Calculated properties

r²SCAN+rVV10 run on amorphous SiO2 with 4.1 OH/nm², band of the Si-O stretch of OH bonded to Hf and Si (mixed with the bend of OH bonded to Si; one mode per cell) at the reacting site after the step O-H* + HfCl4 → O-HfCl3* + HCl, 1.5 nm² surface cell (remark: such values missed their lab check in r2SCAN+rVV10; one small patch, and a learned potential made the glass; the product may have lower forms) finished: harmonic wavenumber = 845 cm-1
r²SCAN run on β-N4Si3, defect pair of substitutional magnesium on the silicon site and substitutional carbon on the silicon site, charge -2, C1 symmetry, local vibrational mode: the 3rd highest of 3 found about its light atoms, mostly of atoms other than the defect's C, in a phonon gap (remark: its lab check passed, but had no case like this; further local modes may be missing) finished: harmonic wavenumber = 780 cm-1, harmonic wavenumber (¹³C in place of ¹²C at the defect's C) = 779 cm-1